First-principles data

| compound | space group | system | functional | result |
|---|---|---|---|---|
| monoclinic Au$_{3}$CuIn | P2$_{1}$/c | (001) face, 16.6 Å slab | HISS | work function 4.58 eV |
| monoclinic CsLiCdO$_{2}$ | C2/m | - | DFT (PBEsol) | bulk modulus 48 GPa |